DFT results

At the AM05 level, RuNiAl4 [R-3m] (+1% biaxial strain parallel to (10-10)) shows a DOS within ~0.2 eV of E_F of 0.544 states/eV per atom.
According to PBE+D3(BJ), Ag3Cu3In2 [Pmm2] (+2% [100] uniaxial strain) has a DOS within ~0.2 eV of E_F of 0.286 states/eV per atom.
At the r2SCAN level, LaLuTi2O6 [I-42m] (lattice parameters set to LaLuAl2O6 values) shows a DOS within ~0.2 eV of E_F of 0.490 states/eV per atom.
According to LDA (VWN), WSb2 [Pnnm] has a DOS within ~0.2 eV of E_F of 0.806 states/eV per atom.
According to PBE+D3(BJ), LuNbSe4 [P-6m2] (+1% biaxial strain parallel to (0001)) has a DOS within ~0.2 eV of E_F of 1.121 states/eV per atom, a strain energy of 2.101 meV per atom and an average in-plane stress (tensile positive) of 1.173 GPa.
At the PBE level, MoTaW2 [Cmm2] shows a DOS within ~0.2 eV of E_F of 0.400 states/eV per atom and a Fermi-surface average of v_F of 7.123 10⁵ m/s.
According to SCAN, BaSiSb2 [P3m1] (lattice parameters set to EuSiSb2 values) has a DOS within ~0.2 eV of E_F of 0.798 states/eV per atom and a Fermi-surface average of v_F of 3.419 10⁵ m/s.
At the LDA (VWN) level, Ti2TaNbRu4 [P4/mmm] (remark: doubtful) shows a DOS within ~0.2 eV of E_F of 0.880 states/eV per atom.
At the PBE level, TiCoAl2 [P3m1] shows a DOS within ~0.2 eV of E_F of 0.765 states/eV per atom, a spin polarisation near the Fermi level of -30.46 %, a largest local spin magnetic moment μ_spin of 0.519 Bohr magnetons, an unscreened plasma energy averaged over polarisation directions of 2.461 eV, a Drude plasma frequency for light polarized in the basal plane of 2.447 eV and a Drude plasma frequency for light polarized along c of 2.489 eV.
According to PBEsol, TiVW [Imma] has a DOS within ~0.2 eV of E_F of 1.358 states/eV per atom.
According to PBEsol, IrNi3Si4 [Pm] (+0.75% biaxial strain parallel to (010)) has a DOS within ~0.2 eV of E_F of 0.268 states/eV per atom, a strain energy of 0.567 meV per atom and an average in-plane stress (tensile positive) of 0.864 GPa.
At the PBEsol level, L12 ZnPt3 [Pm-3m] shows a DOS within ~0.2 eV of E_F of 0.850 states/eV per atom, a Fermi-surface average of v_F of 4.479 10⁵ m/s, an unscreened plasma energy averaged over polarisation directions of 6.466 eV and a product of resistivity and electron mean free path, averaged over directions of 6.727 10⁻¹⁶ Ω m².
At the revPBE level, Nb3Zr2N5 [R-3m] shows a DOS within ~0.2 eV of E_F of 0.401 states/eV per atom.
According to SCAN, WVN2 [Pmm2] has a DOS within ~0.2 eV of E_F of 0.452 states/eV per atom and a Fermi-surface average of v_F of 4.074 10⁵ m/s.
According to PBEsol, Ba2ZrTe4 [I4/mmm] (-2.4% biaxial strain in the (001) plane, other dimensions held) (remark: doubtful) has a DOS within ~0.2 eV of E_F of 0.094 states/eV per atom.
According to rVV10, PtSeTe [P3m1] (at 1 GPa) has a DOS within ~0.2 eV of E_F of 0.351 states/eV per atom and a Fermi-surface average of v_F of 4.964 10⁵ m/s.
At the PBE+D3(BJ) level, WPI [P-6m2] shows a DOS within ~0.2 eV of E_F of 0.558 states/eV per atom.
At the PBE level, TaNb3N4 [P-6m2] shows a DOS within ~0.2 eV of E_F of 0.191 states/eV per atom.
At the r2SCAN level, Si4C3Ge [P3m1] shows a DOS within ~0.2 eV of E_F of 0.183 states/eV per atom.
According to PBEsol, AuGa3 [Amm2] (+1.5% shear deformation between [010] and [100]) has a DOS within ~0.2 eV of E_F of 0.355 states/eV per atom, a Fermi-surface average of v_F of 10.47 10⁵ m/s, a strain energy of 0.280 meV per atom and a shear stress of 0.334 GPa.
At the PBE level, Ni4GeSi [P-6m2] (under 2.5 GPa) shows a DOS within ~0.2 eV of E_F of 0.574 states/eV per atom.
According to PBEsol+SOC, BaNi2P2 [I4/mmm] (-2% biaxial strain parallel to (001)) has a DOS within ~0.2 eV of E_F of 0.760 states/eV per atom.
At the LDA level, WMo [Cmmm] shows a DOS within ~0.2 eV of E_F of 0.540 states/eV per atom and a Fermi-surface average of v_F of 7.994 10⁵ m/s.
According to GFN1-xTB (tight binding), GeSi4C4Sn [Imm2] (+2% (001) biaxial strain, out-of-plane dimension fixed) has a DOS within ~0.2 eV of E_F of 0.198 states/eV per atom, a strain energy of 11.82 meV per atom and an average in-plane stress (tensile positive) of 6.813 GPa.
According to PBE, Cu (under 7.5 GPa) has a DOS within ~0.2 eV of E_F of 0.290 states/eV per atom and a Fermi-surface average of v_F of 11.03 10⁵ m/s.
At the LDA level, Hf2Ti3N5 [Immm] shows a DOS within ~0.2 eV of E_F of 0.361 states/eV per atom.
According to optB88-vdW, GeSb2S4 [R-3m] has a DOS within ~0.2 eV of E_F of 0.458 states/eV per atom and a total energy with respect to the R3m structure of 237.3 meV per atom.
At the PBEsol level, a sheet of VAsI shows a DOS within ~0.2 eV of E_F of 1.395 states/eV per atom, a spin polarisation near the Fermi level of 99.75 % and a largest local spin magnetic moment μ_spin of 1.153 Bohr magnetons.
At the PBE level, RuNi3Ge2Si2 [Pm] shows a DOS within ~0.2 eV of E_F of 0.253 states/eV per atom.
According to TPSS, WTiO4 [Cmmm] (-1% biaxial strain parallel to (100)) has a DOS within ~0.2 eV of E_F of 0.577 states/eV per atom.
According to LDA (VWN), Ta3Mo3N4 [P4mm] has a DOS within ~0.2 eV of E_F of 0.338 states/eV per atom.
At the r2SCAN+rVV10 level, Fe2SSe [P4/nmm] (+3% biaxial strain parallel to (001)) (remark: doubtful) shows a DOS within ~0.2 eV of E_F of 0.586 states/eV per atom.